Computed values

| Formula | System | Theory | Remark | He vibrational frequency (frozen host, lowest of three modes) [1/cm] | He local vibrational mode (LVM) frequency (middle of three, fixed host) [1/cm] | Highest of the three local vibrational mode (LVM) frequencies of He in the frozen host [1/cm] |
|---|---|---|---|---|---|---|
| single He atom inserted into amorphous WSi2 | in one cell, at the highest saddle of the easiest endless path, with nearby atoms W 2.05, Si 2.21, Si 2.36 Å away | r2SCAN meta-GGA | a learned potential made the glass; no mode is imaginary here, as the unstable one also moves the host | 278 | 470 | 609 |